With r²SCAN, we obtain for rhombohedral Rb<sub>4</sub>HgP<sub>2</sub> in R-3m a mean electron mass of 0.30 electron masses.